DFT results

| crystal | space group | system | expt. | method | remark | result |
|---|---|---|---|---|---|---|
| Hf6IrSb2 | P31m | neutral V_Hf center (14-fold site), 27-atom cell, from the pure elements | - | SevenNet-0 (machine-learned potential) | - | defect formation energy 1.47 eV |
| Zr2TiSi2(100) surface | P4/mbm | 13.6 Å film | - | HSE06 | doubtful: it includes the strain energy of another functional's geometry | E_surf 2.51 J/m2 |
| SnGe5S6 | - | ultrathin sheet | - | PBEsol | doubtful | ionization potential (IP) 4.73 eV |
| cubic Ti2C | - | - | - | HSEsol | - | density of electronic states g(E) within roughly 0.4 eV on either side of the Fermi level 0.316 states/eV per atom |
| GaBiTe2(10-10) surface | R-3m | 7.6 Å film | - | HSE06 | - | conduction band minimum below the vacuum level 4.13 eV |
| PtPdAgGa | P4mm | Al_Ga center, 1 in 8 | - | r2SCAN | - | cell length a 2.915 Å; unit-cell edge length c 7.183 Å; ⟨d⟩ from the doped site to its 12 NNs 2.691 Å; change in average atomic volume -0.139 % |
| CoMnS3(010) surface | P21/m | 9.8 Å film | - | PBEsol | doubtful | average nearest-neighbor distance ⟨dNN⟩ 2.156 Å; z_max − z_min of the slab's atomic positions 8.985 Å; shortest interatomic distance d_min 2.078 Å |
| Zr6PdIn | Pm-3 | Pb_In center, 1 in 4 | - | PBEsol | - | density of electronic states g(E) within roughly 0.4 eV on either side of the Fermi level 1.018 states/eV per atom |
| CsTiSeS2(110) surface | P-1 | 3.4 Å film | - | HSE06 | doubtful: the k-mesh, or the interpolation on it, may be too coarse | ionization potential (IP) 3.66 eV |
| TaO2F | Ima2 | Mo_Ta center, 1 in 8 | - | r2SCAN | - | maximum local spin moment 0.733 μB |
| YAl3O6 | - | (100)-oriented film, about 10 Å thick (on the ordered crystal's own axes), with Lu for the outermost Al | - | PBEsol | - | average nearest-neighbor distance ⟨dNN⟩ 1.882 Å; z_max − z_min of the atomic positions 9.567 Å; nearest-neighbor distance between a substituted site and the rest of the film 1.921 Å |
| LiO3(100) surface | Imm2 | 5.4 Å film | - | LDA | - | theoretical energy gap 0.98 eV |
| ordered Hg0.4Zn0.6Te(100) surface | I-4m2 | 6.6 Å film | - | PBEsol | - | theoretical smallest direct gap 0.972 eV |
| Ba2La4As3N2 | I4/mmm | neutral V_N center, 33-atom cell | - | PBEsol | - | density of electronic states g(E) within roughly 0.4 eV on either side of the Fermi level 0.420 states/eV per atom |
| Ni2Si | Fm-3m | - | Ni2Si (Pnma): band gap 0 eV (metallic, no gap) | vdW-DF3-opt1 | - | theoretical energy gap 0.00 eV |
| Co5Ni | P-62m | - | - | PBEsol | - | wavenumber of the lowest-lying optical phonon at the Brillouin zone centre (negative if imaginary) 174.4 1/cm |
| ScPtGaAl(010) surface | Cmc21 | 9.7 Å film | - | PBEsol | - | theoretical energy gap 0.00 eV |
| Ta3V2C5(100) surface | C2/m | 4.4 Å film | - | r2SCAN | - | E_surf 3.68 J/m2 |
| TiCrIr6 | P-6m2 | neutral Cr_Ir center (site 2 of 2), 24-atom cell, from the pure elements | - | PET-OMat-S (machine-learned potential) | - | defect formation energy 0.55 eV |
| MgAl2O4 spinel | - | Sr_Mg center, 1 in 8 | - | PET-OMat-S+D3(BJ) (machine-learned potential) | - | substitution energy E_sub 1.89 eV |
| Ga2I3(100) surface | P21/c | 12.8 Å film | - | HSE06 | - | ionization potential (IP) 6.06 eV |
| MgNi2IrO6 | R3 | Pt_Ni center (site 1 of 2), 1 in 8 | - | r2SCAN | doubtful: the moment doesn't fit the electron count, so bands are partly filled on this k-mesh | net spin magnetisation per cell 11.79 μB; maximum local spin moment 1.415 μB |
| Fe7Al4Ge6 | Im-3m | Mn_Fe center (6-fold site), 1 in 14 | - | PBEsol | - | density of electronic states g(E) within roughly 0.4 eV on either side of the Fermi level 0.645 states/eV per atom; near-EF spin polarization -56.07 %; maximum local spin moment 1.657 μB |
| Co5Ni3Ag2 | P3m1 | - | - | PBEsol+SOC | - | density of electronic states g(E) within roughly 0.4 eV on either side of the Fermi level 1.038 states/eV per atom; maximum local spin moment 1.755 μB; largest absolute orbital contribution to an atom's magnetic moment 0.090 μB |
| LaZnC | C2/m | - | - | r2SCAN | - | cell length a 7.736 Å; unit cell dimension b 4.010 Å; unit-cell edge length c 8.126 Å |
| YUO4 | I41/amd | neutral Li_i center, 24-atom cell | - | optPBE-vdW | - | net spin magnetisation per cell 5 μB; maximum local spin moment 1.408 μB |
| LaBrI2 | Cmcm | - | - | r2SCAN+D3(BJ) | - | formation enthalpy -2.21 eV per atom |
| Cd2HgS3(010) surface | Cmc21 | 10.8 Å film | - | vdW-DF2 | - | conduction band minimum below the vacuum level 4.76 eV |
| Pd3Ag4(010) surface | Immm | 7.9 Å film | - | HSE06 | - | density of electronic states g(E) within roughly 0.2 eV on either side of the Fermi level 0.245 states/eV per atom |
| In2Ga3AlSb6 | P-4m2 | Tl_In center, 12.5% Tl | - | HISS | - | theoretical widest band gap in the vicinity of the Fermi level 0.938 eV; theoretical gap between the highest occupied and lowest unoccupied levels 0.938 eV |
| Pd6ZnIn5 | C2/m | (010) surface, 13.7 Å film | - | LDA | - | WF 4.63 eV |
| Y4SiSeS2 | P2/m | neutral V_S center (site 2 of 2), 32-atom cell, from the pure elements | - | r2SCAN-L | doubtful: it includes the strain energy of another functional's geometry | defect formation energy 4.61 eV |